Task: estimate the HSE06 on r²SCAN geometries result for cubic BN (F-43m) with Cd on 1.56% of the B sites (1.3×10²¹ cm⁻³) (periodic array of neutral dopants, at the undoped r2SCAN lattice, no spin-orbit coupling) (remark: not checked against measurements; the valence band edge is ill-defined).
Answer: computed centre of gravity of the lowest minority-spin impurity band in the gap above the valence-band edge 0.45 eV, computed lower edge of the lowest minority-spin in-gap impurity band relative to the VBM 0.31 eV, computed upper band edge of the lowest minority-channel dopant band within the bandgap, referenced to the VBM 1.08 eV, filling fraction of the lowest-lying minority-spin impurity band within the gap 89 %, Cd character of the lowest minority spin in-gap impurity band 25 % and percentage of the lowest-energy minority-spin dopant-induced gap band residing on atoms next to cadmium 48 %

Task: estimate the TASK on r²SCAN geometries result for Mg-doped 4H-SiC (P6₃mc, 3.0×10²¹ cm⁻³, 6.25% of Si sites substituted) (neutral dopants periodically arranged on quasi-cubic sites (4 C neighbors, symmetry 3m), undoped lattice constants from r2SCAN, SOC omitted) (remark: not checked against measurements; another form is close in energy, and other methods may prefer it; the valence band edge is ill-defined).
Answer: computed centre of gravity of the lowest minority-spin impurity band in the gap above the valence-band edge 0.68 eV, computed lower edge of the lowest minority-spin in-gap impurity band relative to the VBM 0.28 eV, computed upper band edge of the lowest minority-channel dopant band within the bandgap, referenced to the VBM 1.56 eV, filling fraction of the lowest-lying minority-spin impurity band within the gap 1.0 %, Mg character of the lowest minority spin in-gap impurity band 8 % and percentage of the lowest-energy minority-spin dopant-induced gap band residing on atoms next to magnesium 62 %